Computed values

Task: estimate the r²SCAN result for Ga2Zr5Sc3C5Br (space group R3m).
Answer: G 91 GPa and modulus of elasticity in tension 221 GPa

Q: What does r²SCAN give for Al3MoZr2 (space group Cmcm)?
A: The G is 84 GPa and the modulus of elasticity in tension is 209 GPa.

Q: What does r²SCAN give for ScV2N (space group P4/nmm)?
A: The G is 80 GPa and the modulus of elasticity in tension is 205 GPa.

Q: What does r²SCAN give for TaBe3N3 (space group P63/mmc)?
A: The G is 222 GPa and the modulus of elasticity in tension is 521 GPa.

Q: What does r²SCAN+rVV10 give for W3ZrSr2Ba2O6N6 (space group Cc)?
A: The G is 65 GPa and the modulus of elasticity in tension is 169 GPa.

Q: What does r²SCAN give for IrCo3 (space group P2/c)?
A: The G is 98 GPa and the modulus of elasticity in tension is 259 GPa.

Q: What does r²SCAN give for Ga5Hf14Sc2C10Br (space group P63/mmc)?
A: The G is 114 GPa and the modulus of elasticity in tension is 276 GPa.

Task: estimate the r²SCAN result for TaTi3N4 (space group I4/mmm).
Answer: G 194 GPa and modulus of elasticity in tension 482 GPa